r2SCAN predicts that the SrPt₂InGe(112) surface (P4/nmm, No. 129) has a work function of 3.7 eV. r2SCAN+U gives Gd₂W₄O₁₅ (P2₁/c, No. 14) (remark: the magnetic order is undecided) a largest atomic moment of 6.87 μB, a magnetisation of 0.00 T and a lead of parallel spins over the best other order of 0.0 meV per magnetic atom. r2SCAN gives the V₆PdGa(312) surface (Pm-3, No. 200) a surface energy of 2.4 J/m2. G0W0 from r2SCAN predicts that potassium cuprate(III) (KCuO₂) (Cmcm, No. 63) (start: r²SCAN) has an excess of the least direct gap over the band gap by G0W0 from r2SCAN of 0.41 eV. r2SCAN+U predicts that the (01-12) surface of Al4V2O9 (P-3c1) has an adsorption energy of NH3 on a metal or metalloid ion of -1.47 eV. r2SCAN+rVV10 gives Ca11Bi10 (I4/mmm) an elongation of the equilibrium shape of 1, a flatness of the equilibrium shape of 1.053, a share of the equilibrium shape on its main form of face of 26 %, a mean surface energy of the equilibrium shape of 0.68 J/m², a formation energy of a 5 nm particle of -0.815 eV per atom and a sphericity of the equilibrium shape of 0.97. r2SCAN gives the Th₃AsTe₃(001) surface (P2₁/m, No. 11) an adsorption energy of whole H2 in r2SCAN of -0.18 eV. As measured, Sr2Sb2O7 (Imma) has a band gap of 3.86 eV. DD-r2SCANH with spin-orbit coupling gives strontium pyroantimonate weberite a calculated band gap of 4.7 eV. r2SCAN predicts that the YAgTe₂(001) surface (P-42₁m, No. 113) has an adsorption energy of whole H2 in r2SCAN of -0.13 eV. PBEsol gives Rb3PdNb4(PO4)8 (P1) a density of 3.24 g/cm³ and an energy above competing phases of 38 meV/atom. r2SCAN predicts that the Ti₆O₇(001) surface (C2/m, No. 12) has an adsorption energy of CO by r2SCAN of -1.595 eV. RPBE predicts that HfMn6Sn6 (P6/mmm) (remark: on (0001)) has a double layer's capacitance in RPBE of 16.4 μF/cm² and a potential of zero charge in RPBE of -0.40 V. r2SCAN gives Ba2NdBiO6 (C2/m) a shear modulus of 50 GPa and a Young's modulus of 132 GPa. r2SCAN gives the Fe₂AlB₂ MAB phase(111) surface a surface energy of 2.3 J/m2. vdW-DF3-opt2 gives Si₃TeS₂ (P3m1, No. 156) a density of 3.75 g/cm³ and an energy above competing phases of 382 meV/atom. r2SCAN gives Bi₇O₅F₁₁ (C2, No. 5) a bulk modulus of 66 GPa. HSE06 predicts that SmZnPO (R-3m, No. 166) (remark: 4f levels left out) has a calculated band gap of 2.0 eV. r2SCAN+rVV10 predicts that Sc4C2S (R-3m) (remark: the magnetic order is undecided) has a net magnetic moment of 0.1 μB/atom. r2SCAN+U+rVV10 gives the (401) surface of K2CuF4 (Cmce) a surface energy of 0.5 J/m2. r2SCAN+U gives the kagome-staircase manganese orthovanadate(130) surface an ionization energy of 6.6 eV. r2SCAN+rVV10 predicts that Ag₈Hg₄Ge₃TaTe₈S₈ (C2, No. 5) has a largest atomic moment of 0.20 μB, a magnetisation of 0.00 T, a size of the spin polarisation at Fermi level of 0.00 % and a lead of parallel spins over the best other order of -10 meV per magnetic atom. r2SCAN, with faces that a learned potential relaxed and DFT didn't gives HfPtAl (P-62m, No. 189) a formation energy of a 5 nm particle, from slabs that a learned potential relaxed and DFT didn't of -0.813 eV per atom. r2SCAN+rVV10 predicts that tetradymite-type Bi₂Te₂Se has a net magnetic moment of 0.0 μB/atom. r2SCAN predicts that Mg5SeS4 (I4/mmm) has a bulk modulus of 76 GPa. HSE06 gives Ga₂GeO₅ (Pnnm, No. 58) a least vertical distance from the electrons' band to the next, near its edge, in HSE06, up to 5 eV of 2.75 eV. r2SCAN gives the (100) surface of Ag8PbCd15Ga8S32 (P1) a surface energy of 0.3 J/m2. band alignment (HSE06, as a correction to r2SCAN) predicts that the (001) facet of zinc oxysulfate (Zn₃O(SO₄)₂) (Cmcm, No. 63) (remark: from the mean of two faces 0.8 eV apart; about 1.7 eV more on a face of like energy) has a barrier for holes from cubic SiC by HSE06 of 1.56 eV. r2SCAN+rVV10 predicts that Ba₃LaV₃O₁₂ (Cm, No. 8) has a net magnetic moment of 0.0 μB/atom. r2SCAN predicts that the spinel magnesium indium sulfide(100) surface (remark: may be polar) has a surface energy of 0.7 J/m2. HSE06 gives Sc₂SeS₂ (Immm, No. 71) a calculated least direct gap of 2.54 eV and a calculated band gap with spin-orbit coupling of 2.01 eV. r2SCAN predicts that the (001) surface of Sc2Ti2N3 (C2/m) has a work function of 3.8 eV. r2SCAN+U predicts that Ba₂₄Mn₇SbO₄₀ (Imm2, No. 44) has a density of 5.81 g/cm³ and an energy above competing phases of 63 meV/atom.